With DFT (r2SCAN), we obtain for monoclinic Ga3InPt2Sc2 (space group Cm, monoclinic) a formation energy per atom of -0.89 eV/atom.
With DFT (r2SCAN), we obtain for Sr2Au4Ga3Bi (space group P-4m2) a formation energy per atom of -0.58 eV/atom.
With r2SCAN+U+rVV10, we obtain for TlCdCoCl5 (space group C2/c) a formation energy per atom of -1.17 eV/atom.
Calculations on cubic CrSrF6 (space group Fm-3m, cubic) with r2SCAN+U yield a formation energy per atom of -3.26 eV/atom.
With r2SCAN+U, we obtain for triclinic CrLa2LiO6 (space group P-1, triclinic) a formation energy per atom of -2.98 eV/atom.
With DFT (r2SCAN), we obtain for tetragonal AuPt9Sc2 (space group P4/mmm, tetragonal) a formation energy per atom of -0.73 eV/atom.
Calculations on SrRh6GeAs3 (space group P-6m2) with DFT (r2SCAN) yield a formation energy per atom of -0.70 eV/atom.
With DFT (r2SCAN), we obtain for orthorhombic AlZn2Ag4 (space group Cmmm, orthorhombic) a formation energy per atom of 0.01 eV/atom.
With DFT (r2SCAN), we obtain for Y4ZnAl12 (space group Im-3m) a formation energy per atom of -0.40 eV/atom.
Calculations on tetragonal La5Ge3N (space group I4/mcm, tetragonal) with DFT (r2SCAN) yield a formation energy per atom of -1.07 eV/atom.
Calculations on orthorhombic Zn5Pt5Sr2 (space group Pmmm, orthorhombic) with DFT (r2SCAN) yield a formation energy per atom of -0.69 eV/atom.
With DFT (r2SCAN), we obtain for Y2MnCo3 (space group P63/mmc) a formation energy per atom of -0.07 eV/atom.
With DFT (r2SCAN), we obtain for monoclinic FeLa2Si2 (space group C2/m, monoclinic) a formation energy per atom of -0.58 eV/atom.
Calculations on monoclinic OsScSr2O6 (space group P21/c, monoclinic) with DFT (r2SCAN) yield a formation energy per atom of -2.79 eV/atom.
Calculations on orthorhombic Ag2SrSiTe4 (space group I222, orthorhombic) with r2SCAN+rVV10 yield a formation energy per atom of -0.55 eV/atom.
Calculations on Ca2Rh3GaGe4 (space group P-4m2) with DFT (r2SCAN) yield a formation energy per atom of -0.64 eV/atom.